Q: What does DFT (r2SCAN) give for BaHg2(AsO4)2 (space group P-1, triclinic)?
A: The crystallographic density D_x is 7.30 g cm⁻³ and the cohesive energy per atom is 3.86 eV per atom.

Task: estimate the DFT (r2SCAN) result for TiTe (space group P4/nmm, tetragonal).
Answer: crystallographic density D_x 6.20 g cm⁻³, ΔE vs. competing phases 51 meV/atom, cohesive energy per atom 4.25 eV per atom and electronic DOS g(E_F) 0.52 per eV per atom

Q: What does DFT (r2SCAN) give for BiNbO4 (space group Cc, monoclinic)?
A: The crystallographic density D_x is 5.56 g cm⁻³.
Experiment gives BiNbO4 (phase not stated) a density of 7.297 g/cm³ (from XRD lattice parameters).

Q: What does DFT-PBEsol give for FeCoSi (space group Pnma)?
A: The crystallographic density D_x is 7.66 g cm⁻³.

Q: What does r²SCAN+rVV10 give for orpiment (As2S3) (space group P21/c, monoclinic)?
A: The crystallographic density D_x is 3.46 g cm⁻³, the ΔE vs. competing phases is -27 meV/atom and the cohesive energy per atom is 3.24 eV per atom.
When it is measured, the density is 3.43 g/cm³ (monoclinic). When As2S3 (phase not stated) is measured, the cohesive energy is 3.32 eV per atom (heats of formation).

Q: What does DFT (r2SCAN) give for Cr2ZnGe (space group F-43m, cubic)?
A: The crystallographic density D_x is 6.97 g cm⁻³, the ΔE vs. competing phases is 207 meV/atom, the cohesive energy per atom is 2.92 eV per atom and the electronic DOS g(E_F) is 0.37 per eV per atom.

Task: estimate the r²SCAN+rVV10 result for Cu5TeS4 (space group P-1).
Answer: crystallographic density D_x 5.29 g cm⁻³, ΔE vs. competing phases 12 meV/atom, cohesive energy per atom 3.78 eV per atom and electronic DOS g(E_F) 0.55 per eV per atom

Q: What does r²SCAN+U+rVV10 give for W2MoO7 (space group P21/c, monoclinic)?
A: The crystallographic density D_x is 8.12 g cm⁻³, the ΔE vs. competing phases is 34 meV/atom and the electronic DOS g(E_F) is 0.08 per eV per atom.

Task: estimate the DFT (r2SCAN) result for Hg2S2O7 (space group C2, monoclinic).
Answer: crystallographic density D_x 4.26 g cm⁻³ and cohesive energy per atom 3.51 eV per atom

Q: What does DFT (r2SCAN) give for MnFe2IrB2 (space group I41md)?
A: The crystallographic density D_x is 10.43 g cm⁻³, the ΔE vs. competing phases is 102 meV/atom, the cohesive energy per atom is 5.59 eV per atom and the electronic DOS g(E_F) is 0.62 per eV per atom.

Task: estimate the DFT (r2SCAN) result for Ru2VSb (space group Fm-3m, cubic).
Answer: crystallographic density D_x 10.33 g cm⁻³, ΔE vs. competing phases 72 meV/atom and cohesive energy per atom 5.17 eV per atom

Task: estimate the DFT (r2SCAN) result for Mn2AlO5(OH) (space group Pmn21).
Answer: crystallographic density D_x 4.67 g cm⁻³, ΔE vs. competing phases 17 meV/atom and cohesive energy per atom 5.13 eV per atom